Calculated properties

| compound | space group | method | mean atomic volume [A^3/atom] |
|---|---|---|---|
| Ga3In2Sb5 | R3m | PET-OMAD-S (machine-learned potential) | 30.9 |
| TaTi$_3$O$_8$ | C222, no. 21 | SevenNet-0 (machine-learned potential) | 12.2 |